DFT results

compound & symmetry & theory & p-type doping limit relative to the valence band maximum [eV] & depth of the n-type pinning level below the bottom of the conduction band [eV] \\
\hline
Mg$_3$BN$_3$ & P6$_3$/mmc & the study of doping limits (r²SCAN, against HSE06's band edges) & 0.42 & -1.20 \\